hybrid DFT (HSE06) gives La2AgTiO6 [P21/c] a maximum on-site magnetic moment of 0.41 μ_B and a μ_0M of 0.00 T.
DFT (r2SCAN) predicts that Cs3PdPb4 (010) [#59] has a surface energy σ of 0.17 J/m^2.
hybrid DFT (HSE06) predicts that Ra4AcThMo2O12 [P2/m] has a formation energy of -2.74 eV atom⁻¹.
DFT (r2SCAN) gives Co3NiSn2 [#147] (remark: the magnetic order is undecided) a maximum on-site magnetic moment of 1.96 μ_B, a μ_0M of 0.69 T, a magnitude of the spin polarization at the Fermi level of 37 % and an energy of the lowest non-ferromagnetic order relative to the ferromagnetic state of 0.0 meV per magnetic atom.